Simulation summary

SnO2 in P6222 / GGA-PBE (remark: without LO-TO splitting) / highest Γ-point phonon frequency: 853 1/cm; vs lab value: SnO2 (rutile, P42/mnm): highest zone-centre phonon = 776 cm⁻¹ (single crystal, B2g, Raman)
PbNiCo2O4 in P2/m / PET-MAD-S 1.6 (machine-learned potential) (remark: without LO-TO splitting) / highest Γ-point phonon frequency: 671 1/cm
BiHf2KO6 in Pmm2 / PET-OMat-S (machine-learned potential) (remark: without LO-TO splitting) / highest Γ-point phonon frequency: 736 1/cm
LaMg2Pd9 in R-3m / PET-OMat-S (machine-learned potential) (remark: without LO-TO splitting) / highest Γ-point phonon frequency: 286 1/cm
B2 RuSc / TPSS (remark: without LO-TO splitting) / highest Γ-point phonon frequency: 224 1/cm
Al2NP in P-4m2 / r²SCAN (remark: without LO-TO splitting) / highest Γ-point phonon frequency: 530 1/cm
B2 RuAl in Pm-3m, -4.5% uniaxial strain along [001] / GGA-PBEsol (remark: without LO-TO splitting) / highest Γ-point phonon frequency: 336 1/cm
CuO2Sn in P4mm / PBE+D3(BJ) (remark: without LO-TO splitting) / highest Γ-point phonon frequency: 521 1/cm